DFT results

| Crystal | Space group | Case | Method | Remark | Surface energy per unit area [J/m^2] |
|---|---|---|---|---|---|
| (110) tetragonal PdTa surface | P4/nmm | 7.0 Å film | EAM (force field) | - | 1.7 |
| (100) tetragonal MoTa$_{3}$ surface | I4/mmm | 6.9 Å film | PET-OMAD-S (machine-learned potential) | - | 2.7 |
| (010) monoclinic RhV$_{4}$ surface | C2/m | 4.1 Å film | r²SCAN+SOC | doubtful: it includes the strain energy of another functional's geometry | 2.7 |
| (110) tetragonal Al$_{3}$CuPd$_{4}$ surface | P4/mmm | 6.4 Å film | r²SCAN | - | 1.4 |
| (10$\bar{1}$1) rhombohedral Co$_{2}$Ir$_{3}$ surface | R$\bar{3}$m | 6.9 Å film | PBEsol | - | 3.1 |
| Cd4HgS4Te | Imm2 | (010) surface, 8.5 Å film | PBEsol | - | 0.3 |
| (010) orthorhombic InN$_{6}$Sc$_{2}$Y$_{3}$ surface | Cmmm | 14.2 Å film | HSEsol | doubtful: it includes the strain energy of another functional's geometry | 1.2 |
| (11$\bar{2}$0) trigonal O$_{6}$SbTeTl surface | P312 | 7.9 Å film | HISS | doubtful: it includes the strain energy of another functional's geometry | 0.9 |
| (100) tetragonal AgGaS$_{4}$Zn$_{2}$ surface | I$\bar{4}$2m | 8.2 Å film | HSE06 | - | 0.7 |
| (11$\bar{2}$0) trigonal HfN$_{3}$NbTi surface | P3m1 | 7.7 Å film | r²SCAN | - | 2.6 |
| (10$\bar{1}$0) hexagonal CoS surface | - | 14.3 Å film | MS-PBEl | doubtful: it includes the strain energy of another functional's geometry | 0.6 |
| V5Si | Cmmm | (100) surface, 8.1 Å film | optB88-vdW | doubtful: it includes the strain energy of another functional's geometry | 2.5 |
| (110) tetragonal AgGaSr$_{2}$ surface | P4/mmm | 13.5 Å film | HSE06 | doubtful: it includes the strain energy of another functional's geometry | 0.5 |
| Mg2Pb3S3Se2 | R3m | (11-20) surface, 8.1 Å film | r²SCAN | doubtful: the cells may differ in a second way, such as a distortion that only some of them made, so their differences needn't come from the stated change | 0.3 |
| (110) tetragonal Co$_{2}$FeNi surface | P4mm | 3.5 Å film | PBEsol+SOC | - | 2.8 |
| (110) tetragonal Al$_{5}$Ni$_{3}$Pt$_{2}$ surface | P4/mmm | 8.3 Å film | SevenNet-0 (machine-learned potential) | - | 1.1 |
| VSnS4 | Imma | (110) surface, 9.8 Å film | r²SCAN+rVV10 | doubtful: it includes the strain energy of another functional's geometry | 0.4 |
| (010) monoclinic ordered CdS$_{0.4}$Se$_{0.4}$Te$_{0.2}$ surface | Cm | 6.4 Å film | SCAN+rVV10 | doubtful: it includes the strain energy of another functional's geometry | 0.5 |
| Cu3ZnAl2 | Imma | (001) surface, 18.8 Å film | PBEsol | - | 1.1 |
| (110) tetragonal FeNiSn$_{2}$V$_{2}$ surface | I$\bar{4}$2d | 4.1 Å film | MACE-MPA-0 (machine-learned potential) | - | 1.4 |
| ZrTi3N2 | Amm2 | (010) surface, 10.4 Å film | r²SCAN | - | 2.3 |
| (11$\bar{2}$0) rhombohedral AgBPt$_{2}$ surface | R3m | 9.1 Å film | PET-MAD-S 1.6 (machine-learned potential) | - | 1.3 |
| (100) tetragonal BeBr$_{4}$Cu$_{2}$ surface | I$\bar{4}$2m | 14.0 Å film | r²SCAN | - | 0.2 |
| (100) orthorhombic BeHgS$_{2}$ surface | Pna2$_{1}$ | 16.0 Å film | r²SCAN+SOC | doubtful: it includes the strain energy of another functional's geometry | 0.4 |
| (10$\bar{1}$0) hexagonal RuSb$_{2}$Y$_{6}$ surface | P$\bar{6}$2m | 21.1 Å film | PBEsol | - | 1.0 |
| (100) tetragonal As$_{2}$CaRu$_{2}$ surface | I4/mmm | 8.3 Å film | LDA (VWN) | doubtful: it includes the strain energy of another functional's geometry | 1.8 |
| (11$\bar{2}$0) trigonal AgCo surface | P3m1 | 8.1 Å film | HSE06 | doubtful: it includes the strain energy of another functional's geometry | 1.1 |
| (100) monoclinic FeGa$_{2}$Y$_{8}$ surface | C2/m | 8.5 Å film | HSE03 | doubtful: it includes the strain energy of another functional's geometry | 1.2 |
| Ta12Cr | R-3m | (10-11) surface, 9.2 Å film | PBEsol | - | 2.6 |
| (110) monoclinic AlAuS$_{2}$ surface | P2/c | 6.3 Å film | r²SCAN+D4 | - | 0.6 |
| (100) tetragonal ordered In$_{0.2}$Ga$_{0.8}$P$_{0.4}$As$_{0.6}$ surface | I$\bar{4}$m2 | 8.0 Å film | r²SCAN+D4 | doubtful: it includes the strain energy of another functional's geometry | 0.9 |
| (10$\bar{1}$1) rhombohedral Rh$_{3}$Sn$_{4}$ surface | R$\bar{3}$m | 10.5 Å film | vdW-DF-C09 | doubtful: it includes the strain energy of another functional's geometry | 1.3 |